compound, system, method, remark, "Ir 4f7/2 BE (vs. EF, one-point calibration to experiment) [eV]", Ir 4f7/2 BE shift from the substrate signal [eV], Ir 4f7/2 BE shift from the substrate line (initial-state part only) [eV], relaxation contribution to the Ir 4f7/2 chemical shift with respect to the substrate peak [eV]
bare Ir(111), "surface Ir atom (bonded to 9 Ir, and to Cl of the adsorbate; 0.1 Å above the adsorbate-free surface's top heavy atom; one of 2 alike) beside intact adsorbed HfCl4, coverage 0.98 per nm²", r2SCAN ΔSCF on r2SCAN+rVV10 geometries, "its lab check passed, but had no case like this", 60.57, -0.24, -0.27, 0.03